Simulation summary

Calculations on monoclinic In₂GaAlN₄ in Pm, no. 6 (+2% uniaxial strain along [001]) with PET-MAD-S 1.6 (machine-learned potential) yield a volume per atom of 13.3 Å^3/atom.

Calculations on rhombohedral LiTi₂Ni₆O₁₃ in R3̄, no. 148 with PBE+U yield a volume per atom of 10.8 Å^3/atom.

With GGA-PBE, we obtain for cubic MgLiBi in F4̄3m, no. 216 a volume per atom of 24.1 Å^3/atom.

Calculations on orthorhombic W₃Re in Immm, no. 71 (+1.5% uniaxial strain along [001]) with r²SCAN yield a volume per atom of 15.8 Å^3/atom.

Calculations on trigonal Li₂CoNiO₄ in P3̄m1, no. 164 with GGA-PBE yield a volume per atom of 8.6 Å^3/atom.

Calculations on monoclinic ScNbO₄ in P2₁, no. 4 with GGA-PBEsol yield a volume per atom of 10.8 Å^3/atom.

Calculations on hexagonal Mn₃Sn in P6₃/mmc, no. 194 (no spin) with GGA-PBEsol yield a volume per atom of 12.9 Å^3/atom.

Calculations on orthorhombic WMo₂Si₆ in C222, no. 21 (+2% biaxial strain in the (010) plane) with r²SCAN yield a volume per atom of 13.7 Å^3/atom.